Computed values

Formula, Symmetry, Case, Theory, Remark, Result
the reaction Rh(acac)(CO)2* → Rh(CO)2* + acac* on Rh(111) precovered with 6.4 CH3 per nm², -, "1.57 nm² cell, acac: acetylacetonate", r2SCAN+rVV10//rev-vdW-DF2, the same calculation in rev-vdW-DF2 missed its lab check on clean surfaces' barriers; any barrier to entering the layer is left out; DFT didn't follow the whole path; the slab's lower magnetic state isn't used, E_TS − E(gas-phase reactant) -0.31 eV
disilicon dinitride oxide (Si2N2O), Cmc21, "sinoite-type, axes ordered c < b < a, [001] uniaxial tension, transverse and shear stresses relaxed", r2SCAN, on a k-mesh that may miss the band edges, computed band gap at 0% tensile strain 5.64 eV; computed band gap at 1% tensile strain 5.56 eV; computed band gap at 2.5% tensile strain 5.42 eV; computed band gap at 5% tensile strain 5.15 eV; computed band gap at 7.5% tensile strain 4.81 eV; computed band gap at 10% tensile strain 4.42 eV
"amorphous multicomponent oxide with In, Ga and Zn cations in a mole ratio of 1:2:1", -, "O atom (bonded to 1 In and 2 Ga; 3.33 Å from the defect) at an O vacancy holding one H (charge -1; as H on metal; the missing O was bonded to 1 In, 1 Ga and 1 Zn; nearest metals Ga at 1.6 Å, Zn at 1.7 Å, In at 2.5 Å, Zn at 3.2 Å and Ga at 3.2 Å)", r2SCAN, "not checked against measurements; a learned potential made the glass; metals trap two of the electrons, and in HSE06 such forms are almost never as stable as charge +1; without the cell's charged background, about 0.2 eV higher per unit of positive charge; with the core hole its sign may differ", "initial-state O 1s core-level shift (CLS) from the mean O binding energy in the defect-free film -0.27 eV; O 1s binding energy shift without final-state effects, relative to the same atom in the absence of the defect -0.50 eV"
gaseous Ni(CO)3(py), -, name: tricarbonyl(pyridine)nickel, PBE0-D3(BJ)//ωB97X-D3(BJ), not checked against measurements, adiabatic electron affinity for forming the anion as weakly bound fragments 0.82 eV; anion VDE (anion is a weakly bound complex of fragments) 1.60 eV
diamond-cubic Ge, Fd-3m, "Cu on Ge's site, at the measured lattice, charge -1, spin 1, about C3v symmetry, nucleus: Ge with 4 Ge at 2.45 to 2.46 Å, 8.0 Å from the atom with the most spin, mean of 6 alike", HSE06, the ground state is unsure; probably depends on the cell's size; sensitive to the k-mesh, spin-up minus spin-down electron count in the atom's Voronoi cell 0.016 electrons; l = 0 projected spin population in the atom's PAW sphere 0.001 electrons; N_p↑ − N_p↓ in the atom's PAW sphere 0.010 electrons; d-projected spin magnetization within the atom's PAW sphere 0.001 electrons
InGaZnO4 with an amorphous structure, -, "In atom (bonded to 4 O; to 5 O without the defect; 2.57 Å from the defect) at an O vacancy (charge +2; the missing O was bonded to 1 In, 1 Ga and 2 Zn; nearest metals Zn at 2.2 Å, Zn at 2.4 Å, Ga at 2.5 Å, In at 2.6 Å and Ga at 3.5 Å)", r2SCAN, "not checked against measurements; a learned potential made the glass; without the cell's charged background, about 0.2 eV higher per unit of positive charge; with the core hole its sign may differ", "initial-state In 1s core-level shift (CLS) from the mean In binding energy in the defect-free film 0.73 eV; In 1s binding energy shift without final-state effects, relative to the same atom in the absence of the defect 0.38 eV"
amorphous In-Ga-Zn oxide (In:Ga:Zn = 4:1:1), -, "O atom (bonded to 3 In; 3.39 Å from the defect) at interstitial H (charge -1; as a hydroxyl; nearest metals In at 2.6 Å, In at 2.6 Å, In at 2.7 Å, Ga at 3.1 Å and In at 3.1 Å)", LAK on r2SCAN geometries, "such values missed their lab check; a learned potential made the glass; metals trap two of the electrons, and in HSE06 such forms are almost never as stable as charge +1; includes a lasting rearrangement of the glass", ¹⁷O quadrupolar coupling constant C_Q 4.58 MHz
prereactive complex in the gas-phase abstraction reaction of Ta(CH3O)5 with CH3 forming Ta(CH3O)4(HCHO) and CH4, -, doublet state, ωB97X-D3(BJ), -, "S − ΣS(free reactants) at 298 K, 1 bar -110.0 J/(mol K); overall charge on the first reactant's atoms by Hirshfeld (stockholder) partitioning -0.02 e; spin density summed over the first reactant's atoms 0.04"
reaction Ti(N(CH3)2)3(Cp)* → Ti(cyclo[CCHCHCHCH])(N(CH3)2)3* + H* on Si-terminated C54-TiSi2(111) precovered with 7.7 CH3 per nm², -, surface cell area 1.82 nm², optB88-vdW//rev-vdW-DF2, "the same calculation in rev-vdW-DF2 missed its lab check on clean surfaces' barriers; the surface itself rearranges; an adsorbed state may be short-lived; the barrier may be too high, as the path starts above the reactants' lowest state; the layer rearranges into a higher form than its reference, and a lower one may exist", transition-state energy relative to the adsorbed reactant 3.08 eV
V_N near the interfaces of SiO2 on polar-terminated Al0.25Ga0.75N, -, "3.9 Å into the Al0.25Ga0.75N from interface 1, the metal face, (0001), of Al0.25Ga0.75N against SiO2, at a site bonded to 2 Al + 2 Ga", r2SCAN, one site in one model; shallow levels aren't counted; includes a wider rearrangement of the stack, thermodynamically stable charge state for E_F at the Al0.25Ga0.75N valence band maximum 3 e; q (E_F at Al0.25Ga0.75N CBM) -1 e
clean Nb(110), -, "reaction ZnEt2 → ZnEt* + Et* (dissociative adsorption), 1.23 nm² surface cell", r2SCAN+rVV10, -, d(Zn–C) at the TS (bond cleaved) 2.35 angstrom; minimum possible magnitude of the imaginary frequency at the saddle point 151 cm-1
ligand exchange in water (C2H8N2 + [Co(C2H8N2)(H2O)4]³⁺ ⇌ [Co(C2H8N2)2(H2O)2]³⁺ + 2 H2O), -, "ligand, in any protonation state: ethylenediamine", ωB97M-V/SMD//B3LYP-D4 with 12 explicit outer waters, this method missed its lab check; the method's mean absolute error on like measurements is 2.5 log units; a structure keeps a stray imaginary mode, base-10 logarithm of the binding constant K at 25 °C 19.1; Δ_rG⦵(25 °C) -109.0 kJ/mol
aluminum nitride (AlN), -, "(Hf(Al)–O(N)) defect complex, charge -2, C1 symmetry, atom: the defect's O, with 3 Al and 1 Hf as neighbours", PBEsol at r2SCAN's lattice, -, "Einstein frequency along the stiffest axis (all other atoms fixed, 72-site supercell, single k-point) 646 cm-1"
Ni2Al3, P-3m1, "Nb(Al) defect, energetically preferred site among the inequivalent ones", r2SCAN, -, Nb Bader charge 1.07 e; Nb magnetic moment 0 μB; V_rel 5.9 Å^3; shortest Nb-Ni interatomic distance 2.44 angstrom; shortest Nb-Al interatomic distance 2.81 angstrom
titanium (Ti), P63/mmc, Ti-site Sb at the energy barrier top for 1/3[-12-10] shear on (10-10), PBEsol on r2SCAN geometries, not checked against measurements, "segregation energy at the site closest to the fault plane (negative = bound) 0.096 eV; ΔE_seg (most favorable site near the fault, negative = segregation favored) -0.253 eV"
unsupported (100) nanosheet comprising 6 cationic layers of orthorhombic Pca21-ZrO2, -, "polar c direction, nothing adsorbed, each 51 Å² 1×2 cell with 1 O vacancy and 2 Lu in place of Zr, Lu in the top cation plane", LDA on r2SCAN+rVV10 geometries, the same calculation in r2SCAN+rVV10 missed its lab check; the doped film is only metastable; the doped film is only metastable with the dopants in the middle; includes a rearrangement of a face with the dopants in the middle, "Lu dopant segregation energy referenced to the mid-film position, negative for favorable segregation -0.354 eV per Lu"